First-principles data

crystal & symmetry & system & theory & calculated band gap [eV] \\
\hline
Ba$_2$In$_3$Bi$_2$ & C2/m & (100) facet, thickness t = 17.3 Å & HSE06 hybrid DFT & 0.0 \\